Simulation summary

At the r2SCAN level, the 14 non-hydroxyl O atoms (those within 4 Å of the defect) at interstitial H (charge +1; as a hydroxyl; nearest metals Ga at 2.4 Å, Zn at 2.5 Å, In at 2.6 Å, In at 2.8 Å and Zn at 3.4 Å) in amorphous InGaZnO_x (In/Ga/Zn molar ratio 1/4/1) (remark: not checked against measurements; a learned potential made the glass; without the cell's charged background, about 0.2 eV higher per unit of positive charge) shows a mean initial-state O 1s binding-energy shift (relative to the same atoms without the defect) of 0.21 eV. According to PBEsol, the band of the O-H stretch of hydrogen-bonded OH bonded to Si (the 3rd highest in wavenumber of 3 such; one mode per cell) at the reacting site after the step O-SiMe3* + Sn(NMe2)4 → O-Sn(NMe2)3* + SiMe3(NMe2) (earlier: SiMe3(NMe2) binds at O-H and loses NMe2 as HNMe2) on α-cristobalite SiO2(101) with 4.9 single silanols per nm² (1.6 nm² cell) (remark: the product may have lower forms) has a mean length of the stretching bonds of 1.037 Å.